{"compound": "Al3Ni5", "space_group": "Cmmm, orthorhombic", "method": "PET-OMat-S (machine-learned potential)", "energy of formation [eV/atom]": -0.57}